Simulation summary

Formula & Space group & System & expt. & Method & Workfunction [eV] \\
\hline
monoclinic ordered Ta$_{0.5}$Nb$_{2.5}$C$_{2}$ & C2/m & (11-2) surface & - & r2SCAN+rVV10 & 3.98 \\
Sc2OsRh & Fm-3m & (110) surface & - & r2SCAN+rVV10 & 4.24 \\
cubic Ru$_{3}$Ge$_{7}$ & Im-3m & (110) surface & - & DFT (r2SCAN) & 4.52 \\
Cu9Ag & Pmmm & (001) surface & - & DFT (r2SCAN) & 4.28 \\
tetragonal Ti$_{2}$WB$_{2}$ & P4/mbm & (201) surface & - & DFT (r2SCAN) & 4.32 \\
C40 TaGe$_{2}$ & - & (11-21) surface & - & DFT-PBEsol & 4.39 \\
inverse perovskite Sc$_{3}$InC & - & (110) surface & - & r2SCAN+rVV10 & 2.52 \\
cubic Sc$_{12}$Co$_{6}$In & Im-3 & (110) surface & - & DFT (r2SCAN) & 3.62 \\
orthorhombic CeRhZn$_{2}$ & Cmcm & (100) surface & - & DFT (r2SCAN) & 3.32 \\
C11b NbSi$_{2}$ & - & (105) surface & NbSi2 (P6222): work function 4.19 eV (298 K) & DFT (r2SCAN) & 4.35 \\
trigonal La$_{3}$Bi$_{2}$S & P-3m1 & (10-12) surface & - & DFT (r2SCAN) & 3.15 \\
orthorhombic Ca$_{3}$Pt$_{2}$Cu & Pnma & (102) surface & - & DFT (r2SCAN) & 2.89 \\
Ta2Ni3Ge & P63/mmc & (11-20) surface & - & DFT (r2SCAN) & 4.59 \\
PdAl3 & P21/m & (001) surface & - & DFT (r2SCAN) & 4.50 \\
orthorhombic PdZnIn & Pnma & (210) surface & - & DFT (r2SCAN) & 4.34 \\
Hf5Ga3 & P63/mcm & (0001) surface & - & DFT (r2SCAN) & 3.62 \\